{"formula": "Cs2Hg2PdCl8", "sg": "C2/m", "xc": "r²SCAN+rVV10 shifted to the HSE06 gap", "principal index of refraction at λ = 589 nm with vibration direction 16° from c": 1.80, "refractive index along the b axis at 589 nm": 1.85, "refractive index at 589 nm for light polarized at 38° to a": 2.01}